0.25 ML O(hcp)/Ru(0001) in the (2×2) phase, reaction BuSH → SBu* + H* (by S-H scission, on the surface's metal atoms; BuSH = butanethiol), 1.01 nm² supercell by rev-vdW-DF2//r²SCAN+rVV10 (remark: not checked against measurements) -> energy of the adsorbed products relative to the separated reactants, with surface annealing -2.22 eV
N$_{2}$H$_{4}$* → NH$_{2}$NH* + H* on Mo(110) already carrying 10.7 × 10¹⁴ F adatoms/cm², surface cell area 1.12 nm² by RPBE//rev-vdW-DF2 (remark: not checked against measurements; the layer has a lower arrangement that the search missed) -> reaction energy relative to isolated adsorbed species, without coadsorbate interactions -0.55 eV
amorphous Al$_{2}$O$_{3}$ with 7.2×10¹⁴ OH/cm², reaction [C4H10O3P]* + Mo(cht)(CO)3 → [C4H10O3P]Mo(cht)(CO)2* + CO (Mo(cht)(CO)3 = tricarbonyl(cycloheptatriene)molybdenum) at a full inhibitor layer of butylphosphonic acid (bound by BuPO3H2 + OH* → PC4H10O3* + H2O; 5.4 per nm²), less one molecule per cell,, 1.11 nm² supercell by rev-vdW-DF2//r²SCAN+rVV10 (remark: not checked against measurements; one patch of a glass that a learned potential made; the reference layer relaxed to a lower form; the separated products may be too high; the slab has a lower form) -> reaction energy including product desorption, relative to the separated reactants 2.02 eV
bare tungsten(110), reaction Hf(NO3)4 → HfN4O12* (with its ring open) at a full inhibitor layer of aniline (bound by aniline → C6H6N* + ½ H2; 2.0 per nm²), 1.48 nm² supercell by r²SCAN+rVV10 (remark: not checked against measurements; other bonds change too) -> ΔE, separated reactants → adsorbed products -10.34 eV
reaction Mo(OH)* → Mo* + OH* on Mo/Si-terminated tetragonal MoSi2(110) by r²SCAN+rVV10//rev-vdW-DF2 (remark: this method puts whole depositions too far uphill) -> reaction energy relative to isolated adsorbed species, without coadsorbate interactions 0.67 eV
reaction Al(CH3CH(CH2)CH3)2(Cp)* → Al(CH3CH(CH2)CH3)2* + (Cp)* on Al-terminated RuAl(100) by optB88-vdW//rev-vdW-DF2 (remark: this method puts whole depositions too far uphill) -> reaction energy relative to isolated adsorbed species, without coadsorbate interactions 0.06 eV
fluorinated (111) facet of bixbyite In$_{2}$O$_{3}$ carrying 3.4 F per square nanometre, ligand transfer F* + Hhfac → hfac* + HF, which hands hfac to a top In atom (originally bonded to 3 O and 3 F), 1.78 nm² surface cell by rev-vdW-DF2//r²SCAN+rVV10 (remark: not checked against measurements; the ligand ends on another atom) -> reaction energy at infinite separation of both reactants and products -0.15 eV
the reaction Ti(N(CH3)2)2Cl2* + H* → Ti(N(CH3)2)2Cl* + HCl* on Si-terminated C54-TiSi2(111) by optB88-vdW//rev-vdW-DF2 (remark: this method puts whole depositions too far uphill) -> reaction energy relative to isolated adsorbed species, without coadsorbate interactions 1.60 eV
the reaction SiCl3N(C(CH3)(NCH(CH3)2))(CH(CH3)2)* → SiCl2N(C(CH3)(NCH(CH3)2))(CH(CH3)2)* + Cl* on Ni/Si-terminated NiSi(111) by RPBE//rev-vdW-DF2 (remark: not checked against measurements; a lower, chelated state may have been missed) -> reaction energy relative to isolated adsorbed species, without coadsorbate interactions -1.65 eV
reaction Rh(C$_{2}$H$_{5}$)(CO)$_{2}$* + H* → Rh(CO)$_{2}$* + C$_{2}$H$_{6}$* on the Al/Rh-terminated RhAl(110) surface by RPBE//rev-vdW-DF2 (remark: this method puts whole depositions too far uphill) -> reaction energy relative to isolated adsorbed species, without coadsorbate interactions -0.79 eV
SiOₓ glass (x = 1.75, simulated as Si$_{40}$O$_{70}$), reaction Si-O + HF → Si-F + H-O of one molecule with one Si-O bond, single site selected for low E$_{TS}$, d(Si–O) = 1.65 Å, θ(Si–O–Si) = 135°, attacked Si bonded to 3 O + 1 Si, leaving O to 2 Si by r²SCAN on r²SCAN+rVV10 geometries (remark: the same calculation in r2SCAN+rVV10 missed its lab check on reaction energies; the glass is a bond-switching model) -> reaction energy relative to the gas-phase molecule and the pristine glass (negative = exothermic) -0.75 eV
CH$_{3}$CH(CH$_{2}$)CH$_{3}$ transfer from adsorbed Ta(CH$_{3}$CH(CH$_{2}$)CH$_{3}$)Br$_{4}$ to the Al-terminated Al$_{3}$Ta(110) surface to leave adsorbed TaBr$_{4}$ by optB88-vdW//rev-vdW-DF2 (remark: this method puts whole depositions too far uphill) -> reaction energy relative to isolated adsorbed species, without coadsorbate interactions -1.16 eV
bare copper(111), reaction Ru(EtCp)2 → C14H17Ru* + H* (by C-H scission; Ru(EtCp)2 = bis(ethylcyclopentadienyl)ruthenium) at a full inhibitor layer of 3-hexyne (bound by hexyne → C6H9* + ½ H2; 2.7 per nm²), 1.48 nm² supercell by r²SCAN+rVV10 (remark: not checked against measurements; the inhibitors move aside, over an unknown barrier) -> ΔE, separated reactants → adsorbed products 0.37 eV
reaction CH$_{2}$CNCH* + O* → CHCNCH* + OH* on the Ir(111) surface by RPBE//rev-vdW-DF2 (remark: not checked against measurements) -> reaction energy relative to isolated adsorbed species, without coadsorbate interactions 0.03 eV
the reaction cyclo[C(CH2CH3)(SiH3)CHCHCHCH]* → (EtCp)* + SiH3* on Si-terminated NiSi2(111) by r²SCAN+rVV10//rev-vdW-DF2 (remark: not checked against measurements) -> reaction energy relative to isolated adsorbed species, without coadsorbate interactions -0.97 eV
methylated a-SiO$_{2}$ representing SiOCH, with surface densities of 2.8 nm⁻² for Si-CH$_{3}$ and 1.4 nm⁻² for OH, reaction O-H* + Ru(dmbd)(CO)3 → O-Ru(CO)3(dmbd·H)* (Ru(dmbd)(CO)3 = tricarbonyl(2,3-dimethylbutadiene)ruthenium) at a full inhibitor layer of (dimethylamino)trimethylsilane (bound by SiMe3(NMe2) + H* → SiC3H9* + C2H7N; 0.7 per nm²), 1.45 nm² supercell by optB88-vdW//r²SCAN+rVV10 (remark: not checked against measurements; one patch of a glass that a learned potential made; the slab may have a lower form) -> ΔE, separated reactants → adsorbed products -0.11 eV
bare (100) face of TiN, reaction imidazole → C3H3N2* + H* (by C-H scission, on the surface's metal atoms), 1.16 nm² supercell by r²SCAN+rVV10 (remark: not checked against measurements; its electronic state is in doubt) -> ΔE, separated reactants → adsorbed products -0.96 eV
amorphous TiO$_{2}$ with 4.1×10¹⁴ OH/cm², reaction Ru(tmm)(CO)3 → Ru(tmm)(CO)2* + CO (Ru(tmm)(CO)3 = tricarbonyl(trimethylenemethane)ruthenium) at a full inhibitor layer of acetic acid (bound by AcOH + OH* → C2H3O2* + H2O; 4.1 per nm²), less one molecule per cell,, 1.46 nm² supercell by optB88-vdW//r²SCAN+rVV10 (remark: not checked against measurements; one patch of a glass that a learned potential made) -> ΔE, separated reactants → adsorbed products 0.34 eV, reaction energy including product desorption, relative to the separated reactants 0.68 eV
amorphous HfO$_{2}$ with 6.7×10¹⁴ OH/cm², reaction O-H* + Hf(MeCp)2Me(OMe) → O-Hf(MeCp)2(OMe)* + CH4 (Hf(MeCp)2Me(OMe) = methoxo(methyl)bis(methylcyclopentadienyl)hafnium) at a full inhibitor layer of acetic acid (bound by AcOH + OH* → C2H3O2* + H2O; 6.7 per nm²), less one molecule per cell,, 1.19 nm² supercell by optB88-vdW//r²SCAN+rVV10 (remark: not checked against measurements; a surface atom is drawn up, over an unknown barrier; one patch of a glass that a learned potential made) -> ΔE, separated reactants → adsorbed products -1.81 eV, reaction energy including product desorption, relative to the separated reactants -1.57 eV
the reaction RhCl2* → RhCl* + Cl* on Si-terminated MnP-type RhSi(011) (axes b < a < c) by r²SCAN+rVV10//rev-vdW-DF2 (remark: this method puts whole depositions too far uphill) -> reaction energy relative to isolated adsorbed species, without coadsorbate interactions -0.45 eV
the reaction SiClCH3* → SiCH3* + Cl* on Si-terminated PtSi(011) (axes b < a < c) by optB88-vdW//rev-vdW-DF2 (remark: not checked against measurements) -> reaction energy relative to isolated adsorbed species, without coadsorbate interactions -0.39 eV
Ir(CH$_{3}$)F$_{5}$* → IrF$_{5}$* + CH$_{3}$* on Al/Ir-terminated IrAl(110) by RPBE//rev-vdW-DF2 (remark: this method puts whole depositions too far uphill) -> reaction energy relative to isolated adsorbed species, without coadsorbate interactions -0.83 eV
H-free a-SiO_xC_y with 9 at.% C (cell composition Si$_{42}$C$_{10}$O$_{64}$), reaction Si-O + H2 → Si-H + H-O of one molecule with one Si-O bond, site-averaged over 3 representative bonds by r²SCAN on r²SCAN+rVV10 geometries (remark: the same calculation in r2SCAN+rVV10 missed its lab check on reaction energies; the glass is a bond-switching model; at some sites the attacked bond doesn't fully break) -> reaction energy relative to the gas-phase molecule and the pristine glass (negative = exothermic) 1.68 eV
the reaction SiC* → C* + Si* on Si-terminated CoSi2(111) by r²SCAN+rVV10//rev-vdW-DF2 (remark: not checked against measurements; the surface itself rearranges) -> reaction energy relative to isolated adsorbed species, without coadsorbate interactions 0.56 eV